Calculated properties

When La2PdAu3Ga4 (space group P-4m2) is calculated with r²SCAN, the formation energy is -0.79 eV/atom. When Bi2Cu2Al2S3Cl8 (space group P6_3/m) is calculated with r2SCAN shifted to the HSE06 gap with spin–orbit coupling, the calculated onset above band gap is 0.00 eV, the onset of direct absorption at 10 per μm is 2.40 eV, the direct absorption at 589 nm is 4.9 per μm and the efficiency of an ideal solar cell 0.5 μm thick by direct absorption is 29.2 %. When Rb2K2F5 (space group Cmce) is calculated with r²SCAN, the mean Bader basin volume (Rb) is 25.7 Å³, the mean Bader basin volume (K) is 18.0 Å³ and the mean Bader basin volume (F) is 17.1 Å³. When RbNaSrCl4 (space group P2_1/m) is calculated with r2SCAN+rVV10, the field gradient Vzz (Rb) is -3.77 ×10²¹ V/m², the field gradient's asymmetry (Rb) is 0.04, the quadrupole coupling size (Rb) is 12.2 MHz, the highest NQR line (Rb) is 6.09 MHz, the field gradient Vzz (Na) is -1.10 ×10²¹ V/m² and the field gradient's asymmetry (Na) is 0.33. We ran r2SCAN+rVV10 on MnCr4Te8 (space group R-3m) and found that its electrons per atom (filled shells, Mn 3d) is 5.4, its band centre from the Fermi level (filled shells, Mn 3d) is -3.58 eV, its electrons per atom (filled shells, Cr 3d) is 4.9, its band centre from the Fermi level (filled shells, Cr 3d) is -1.99 eV, its electrons per atom (filled shells, Te 5s) is 1.8 and its band centre from the Fermi level (filled shells, Te 5s) is -11.06 eV. When potassium tetrafluoroargentate(III) (space group I4/mcm) is calculated with r²SCAN, the electrons per atom (filled shells, K 3p) is 6.0, the band centre from the valence band top (filled shells, K 3p) is -9.25 eV, the electrons per atom (filled shells, Ag 4d) is 8.9, the band centre from the valence band top (filled shells, Ag 4d) is -2.84 eV, the electrons per atom (filled shells, F 2p) is 5.6 and the band centre from the valence band top (filled shells, F 2p) is -1.79 eV. When KNa2PuBr6 (space group R3) is calculated with r2SCAN+rVV10, the site moments (Pu) is 4.81 μB. We ran r²SCAN on ScTaFe2 (space group P4/mmm) and found that its interband ε2 (3 eV) is 24 and its interband ε2 (5 eV) is 15. We ran r²SCAN on Sc3Co (space group Immm) and found that its volume is 20.0 Å³/atom. We ran r²SCAN on strontium orthoborate (space group C2/m) and found that its mean Bader basin volume (Sr) is 16.6 Å³, its mean Bader basin volume (B) is 1.6 Å³ and its mean Bader basin volume (O) is 15.6 Å³. When CePt3Si (space group P4mm) is calculated with r²SCAN, the formation energy is -1.15 eV/atom. We ran r²SCAN on TiNb6Ga (space group Amm2) and found that its volume is 17.6 Å³/atom.